DFT results

formula; space group; theory; shear modulus [GPa]; tensile modulus [GPa]; experimental value
ZnAlAsS; R3m, no. 160; r²SCAN; 40; 102; -
tungsten molybdenum carbide (W2Mo2C3); P63/mmc, no. 194; r²SCAN; 158; 410; -
La4Cu3Si3I; P-6m2, no. 187; r²SCAN; 41; 102; -
magnesium vanadium oxide (MgVO2); P2/c, no. 13; r²SCAN; 118; 290; -
Sr3Ga2Ge4O14; P321, no. 150; r²SCAN; 56; 144; -
anti-CdI2-type Ti2O; -; LDA; 110; 282; -
BaCu2O4; I41/a; r²SCAN; 32; 87; -
W3Ni2Ir3 intermetallic; Amm2, no. 38; r²SCAN; 152; 396; -
TaNi5 intermetallic; F-43m, no. 216; r²SCAN; 117; 304; -
Ba2H2Te; I4/mmm, no. 139; r2SCAN+rVV10; 19; 49; -
HfTaMn4; P-6m2; r²SCAN; 107; 240; -
Li3Ta8Ir8Al3Sn3Ge2; R3m, no. 160; r²SCAN; 93; 241; -
VRu2Ir2; C2/c; r²SCAN; 177; 451; -
bismuth indium sulfide (Bi3InS6); R3m, no. 160; r2SCAN+rVV10; 17; 43; -
CaMg3(TeO3)4; P-1, no. 2; r²SCAN; 53; 131; -
lanthanum aluminum carbide (LaAl3C3); R3m, no. 160; r²SCAN; 106; 256; -
Ag2ZnGeSe4; I-42m; r2SCAN+rVV10; 16; 44; -
Na22Ge4S9; P1; r²SCAN; 11; 28; -
AsS3; P1, no. 1; r2SCAN+rVV10; 6; 14; -
holmium copper aluminum silicide (Ho3Cu3AlSi2); Amm2, no. 38; r²SCAN; 65; 162; -
hafnium zirconium gold nitride (HfZr2Au2N2); R-3m, no. 166; r²SCAN; 58; 157; -
yttrium scandium titanium germanide (Y2ScTiGe2); Cm, no. 8; r²SCAN; 57; 140; -
iron cobalt phosphide (FeCoP); P-62m, no. 189; r²SCAN; 109; 278; -
Mg3TeSe2; Immm, no. 71; r2SCAN+rVV10; 42; 102; -
sodium titanium chloride (NaTi2Cl6); C2/m, no. 12; r2SCAN+U; 13; 34; -
yttrium aluminum carbide (YAl2C2); P63/mmc, no. 194; r²SCAN; 103; 248; -
GeO2; I4/m, no. 87; r²SCAN; 62; 162; GeO2 (amorphous): shear modulus = 18 GPa, Young's modulus = 43 GPa
FeCrO3; R32; r2SCAN+U; 105; 272; -
VMnCo2 intermetallic; Fm-3m, no. 225; r²SCAN; 107; 270; -
barium gold silicide (BaAuSi); P213, no. 198; r²SCAN; 26; 68; -
tantalum palladium silicide (Ta48PdSi15); P1, no. 1; r²SCAN; 91; 239; -
Th2SiO6; C2/c, no. 15; r²SCAN; 54; 148; -